Simulation summary

SrCaLi2HfSe5 (Cm) was studied in r²SCAN, where its mean electron effective mass equals 0.43 m_e. Within r²SCAN, GeS4SrZn (I-4) is found to have a mean electron effective mass of 0.59 m_e. Within SCAN, Cu2MgSiTe4 (I-42m) (remark: doubtful) is found to have a mean electron effective mass of 0.32 m_e. Hf2SnGeO8 (Cmm2) was studied in r²SCAN, where its mean electron effective mass equals 0.46 m_e. AlInMgSe4 (I-4) was studied in GGA-PBEsol, where its mean electron effective mass equals 0.19 m_e. BiO6Pb2Y (C2/m) was studied in LDA, where its mean electron effective mass equals 0.51 m_e. Within PBEsol+D3, LaLiTe2 (R-3m) is found to have a mean electron effective mass of 0.33 m_e. As7Ga5In2 (R3m) was studied in HSE, where its mean electron effective mass equals 0.04 m_e. PbCdSn2Se4 (C2/m) was studied in r²SCAN, where its mean electron effective mass equals 0.18 m_e. ordered CdS0.25Se0.25Te0.5 (Amm2) was studied in r²SCAN, where its mean electron effective mass equals 0.10 m_e. CdNa2O4Sn (I-4) was studied in r²SCAN, where its mean electron effective mass equals 0.35 m_e. Within GGA-PBEsol, CaGa4P4S (R3m) is found to have a mean electron effective mass of 0.14 m_e. Within GGA-PBEsol, Cd4SSe2Te (I-42m) is found to have a mean electron effective mass of 0.06 m_e. AlAuO8Se2 (C2/m) was studied in r²SCAN, where its mean electron effective mass equals 0.63 m_e. Within rVV10, Sb4Se3 (Pnma) is found to have a mean electron effective mass of 0.28 m_e. B2CdO6Ti (R-3) was studied in GGA-PBEsol, where its mean electron effective mass equals 2.06 m_e.